optB88-vdW predicts that TaW2N3 (space group R32, rhombohedral) has a calculated band gap of 0.00 eV.

DFT-PBEsol predicts that tetragonal LiInO2 ((001) in-plane biaxial strain of +1.5%) has a frequency of the lowest Γ-point optical mode (negative values denote imaginary frequencies) of 137.9 cm-1, a mean electronic dielectric constant ε∞ of 4.488, an orientationally averaged refractive index in the long-wavelength limit of 2.119 and a birefringence Δn (ne − no) of -0.026.

SevenNet-l3i5+D3(BJ) (machine-learned potential) gives InGa2P3 (space group P63mc) a K0 of 68 GPa.

HSE06@PBE predicts that a sheet of GaAsP2 has a calculated direct gap Eg,dir of 1.123 eV.

DFT-PBEsol gives NaMoO3 (space group R-3c, rhombohedral) ((0001) in-plane biaxial strain of +0.5%) a calculated band gap of 0.00 eV.

HSE03 predicts that Sn2GeSiO8 (space group Cmm2, orthorhombic) ((010) in-plane biaxial strain of -1.5%) has a calculated band gap of 3.06 eV.

DFT-PBE predicts that Mo4Fe2C (space group Fd-3m) has a total magnetic moment per atom of 0.42 Bohr magnetons per atom.

DFT-r2SCAN gives ordered Sc0.75Ga0.25N (space group C2/m, monoclinic) a crystallographic density Dx of 4.914 g/cm^3, an average nearest-neighbour interatomic distance of 2.198 Å, a unit-cell parameter a of 10.38 Å, a b lattice parameter of 3.143 Å, a unit-cell edge length c of 5.470 Å and a β angle of the conventional unit cell of 99.11 °.

PET-OMAD-S (machine-learned potential) predicts that Ca3GeS (space group Pm-3m, cubic) has a ΔEf of -0.97 eV atom⁻¹.

DFT-PBE predicts that Ba2TiTaO6 (space group P4/mmm) (+2.25% shear strain between [100] and [001]) has a D(E) averaged from about 0.2 eV below to about 0.2 eV above EF of 0.236 states/eV per atom, an E(ε) − E(0) of 2.062 meV/atom and a τ of 2.172 GPa.

rev-vdW-DF2 predicts that hexagonal BN (-1.6% strain applied along the [1-100] axis) has an E(ε) − E(0) of 6.232 meV/atom and a uniaxial stress σ (positive in tension) of -13.77 GPa.

AM05 predicts that ordered AlP0.6As0.4 (space group I-4m2, tetragonal) has an atomic volume of 21.5 Å³/atom.